First-principles data

compound  case  functional  remark  result
180° DW on (11-20) in wurtzite-type CuI  armchair-type inversion domain boundary, (0001) biaxial strain +3%  HSE06 on r2SCAN+rVV10 geometries  not checked against measurements; small changes of the gap are unreliable  computed band-gap energy (of a single domain, on the supercell's k-mesh) 2.60 eV; computed band-gap energy (with the walls, on the supercell's k-mesh) 2.57 eV; VBM shift relative to a single domain -0.04 eV; change in conduction band minimum from the single-domain value -0.06 eV
HfO2, polar orthorhombic phase (Pca21)  (001) film, biaxial strain ε = 0%, lowest-lying unconstrained +P to −P path found, 32 f.u.  HSE06 on r2SCAN+rVV10 geometries  -  computed band-gap energy (at the transition state) 6.21 eV
gallium-doped wurtzite Al0.83Sc0.17N (50% of cation sites)  fully relaxed Ga24Al16Sc8N48 supercell, one special quasi-random structure  DFT (LDA)  the same calculation in HSE06 missed its lab check  computed band-gap energy (counting any defect levels) 3.09 eV
TiO2 (rutile)  (100) film strained 50% of the way to the lattice of RuO2, space group Pnn2  DD-PBE0 on r2SCAN+rVV10 geometries  not checked against measurements  computed band-gap energy 3.02 eV
Y-substituted rutile TiO2 with interstitial lithium (8-f.u. supercell, 2 Y_Ti, 2 Li_i)  lowest arrangement found, stress-free, space group Ima2  DFT-PBEsol  not checked against measurements  computed band-gap energy 2.62 eV
perovskite (CaTiO3)_8 containing 6 substitutional Zr at Ti positions  one SQS supercell relaxed to zero stress, P21 symmetry  DD-PBE0 on r2SCAN+rVV10 geometries  not checked against measurements  computed band-gap energy 5.24 eV
layered hexagonal (held flat) GaN with Mg on 12.5% of the cation sites and Ti on 12.5% of the cation sites  stress-free, one quasi-random Ga36Mg6Ti6N48 cell  DFT-r2SCAN  the same calculation in HSE06 missed its lab check  computed band-gap energy (counting any defect levels) 1.69 eV
polar Pca2₁ phase of Hf0.5Zr0.5O2 with 6.25 cat.% Sc and compensating vacancies on 1.56% of O sites  (001)-oriented film at +2% biaxial strain, single Hf15Zr15Sc2O63 special quasirandom structure  DFT-r2SCAN  not checked against measurements  computed band-gap energy (counting any defect levels) 3.94 eV
tetragonal (P42/nmc) ZrO2 with La on 6.25% of the cation sites and compensating vacancies on 1.56% of the O sites  clamped to the polar phase's (111) plane at -2% biaxial strain, in its own lowest orientation, one quasi-random Zr30La2O63 cell  DFT-PBEsol  not checked against measurements  computed band-gap energy (counting any defect levels) 3.89 eV
5-layer stack of BN in Ab Ca Ab Ca Ab stacking  stacking written from the bottom layer up, anion sites capitalized  DFT (LDA)  not checked against measurements  computed band-gap energy 4.23 eV
Pca2₁ ZrO2 with 6.25% Si on the cation sites  biaxially strained (-2%) (001) film, single Zr30Si2O64 SQS, coherent polarization reversal, O-crossing path through Pbcm (cation planes traversed)  HSE06 on r2SCAN+rVV10 geometries  -  computed band-gap energy (at the transition state) 5.40 eV
the 180° domain wall on (10-10) in wurtzite MgSe  the zigzag inversion boundary IDB*, at +3% biaxial strain across the polar axis  HSE06 on r2SCAN+rVV10 geometries  not checked against measurements; small changes of the gap are unreliable  computed band-gap energy (of a single domain, on the supercell's k-mesh) 3.24 eV; computed band-gap energy (with the walls, on the supercell's k-mesh) 3.21 eV; VBM shift relative to a single domain 0.03 eV; change in conduction band minimum from the single-domain value 0.00 eV
magnesium and zirconium co-doped zinc blende GaN, 25 at.% Mg and 25 at.% Zr on the cation sublattice  fully relaxed Ga24Mg12Zr12N48 supercell, one special quasi-random structure  HSE06 on r2SCAN+rVV10 geometries  this method missed its lab check  computed band-gap energy (counting any defect levels) 2.64 eV
monoclinic (P21/c) HfO2 with Al on 6.25% of the cation sites and Ta on 6.25% of the cation sites  stress-free, one quasi-random Hf28Al2Ta2O64 cell  DFT-HSE06  not checked against measurements  computed band-gap energy (counting any defect levels) 5.32 eV
ZrO2, polar orthorhombic phase (Pca21)  (001) growth plane, +3% biaxial strain  G0W0@r2SCAN on r2SCAN+rVV10 geometries  not checked against measurements  computed band-gap energy 5.76 eV
polar Pca2₁ phase of Hf0.5Zr0.5O2 with 12.5 cat.% Bi and compensating vacancies on 3.12% of O sites  fully relaxed at zero stress, one Hf14Zr14Bi4O62 special quasirandom structure, uniform switching path that exchanges the polar and spacer layers  HSE06 on r2SCAN+rVV10 geometries  -  computed band-gap energy (at the transition state) 3.77 eV
lutetium-doped zinc blende Al0.67Sc0.33N, 16.7 at.% on the cation sublattice  fully relaxed Al24Sc16Lu8N48 supercell, one special quasi-random structure  HSE06 on r2SCAN+rVV10 geometries  this method missed its lab check  computed band-gap energy (counting any defect levels) 3.65 eV
anatase TiO2 with 1 Nd for Ti and 1 Ta for Ti in 8 formula units  lowest arrangement found, stress-free, space group P1  DFT-PBEsol  not checked against measurements; 4f levels left out  computed band-gap energy 2.15 eV
zinc blende GaN with Nd on 8.33% of the cation sites  stress-free, one quasi-random Ga44Nd4N48 cell  HSE06 on r2SCAN+rVV10 geometries  this method missed its lab check; 4f levels left out  computed band-gap energy (counting any defect levels) 2.95 eV
wurtzite GaN with Zn on 12.5% of the cation sites and Mo on 4.17% of the cation sites  stress-free, one quasi-random Ga40Zn6Mo2N48 cell  HSE06 on r2SCAN+rVV10 geometries  this method missed its lab check  computed band-gap energy (counting any defect levels) 1.47 eV
rs-GaN doped with 12.5% O (anion-site basis) and containing 4.17% compensating cation vacancies (cation-site basis)  fully relaxed Ga46N42O6 supercell  r2SCAN+rVV10  the same calculation in HSE06 missed its lab check  computed band-gap energy (counting any defect levels) 1.72 eV
zinc and silicon co-doped zinc blende AlN, 4.17 at.% Zn and 4.17 at.% Si on the cation sublattice  fully relaxed Al44Zn2Si2N48 supercell, one special quasi-random structure  DFT-PBEsol  the same calculation in HSE06 missed its lab check  computed band-gap energy (counting any defect levels) 2.02 eV
wurtzite Al0.75Sc0.25N with Zn on 8.33% of the cation sites and Zr on 8.33% of the cation sites  stress-free, one quasi-random Al28Sc12Zr4Zn4N48 cell  DFT-HSE06  this method missed its lab check  computed band-gap energy (counting any defect levels) 3.27 eV
GaN in the NaCl (B1) structure containing 25% calcium and 25% hafnium on the metal sites  fully relaxed Ga24Ca12Hf12N48 supercell, one special quasi-random structure  r2SCAN+rVV10  the same calculation in HSE06 missed its lab check  computed band-gap energy (counting any defect levels) 2.15 eV